First-principles data

We ran PET-OMat-S (machine-learned potential) on Fe2CoNiB4 [Pmc21] (2 + 2 superlattice) and found that its energy of formation is -0.34 eV per atom.
When trigonal AlGaAg$_{2}$O$_{4}$ [P$\bar{3}$m1] is calculated with MACE-MPA-0 (machine-learned potential), the shear modulus (Hill average) is 61.74 GPa, the Young's modulus (Hill average) is 162.6 GPa, the elastic constant C11 is 241.5 GPa, the elastic constant C12 is 86.50 GPa, the elastic constant C13 is 67.09 GPa and the elastic constant C33 is 439.3 GPa.
When a two-dimensional structure of ZrCl (two layers, parallel, Cl over Zr) is calculated with PBE+D2, the work function is 3.89 eV.
We ran PBE+D3(BJ) on HfCl4 [P2/c] and found that its mean electron mass is 2.66 electron masses.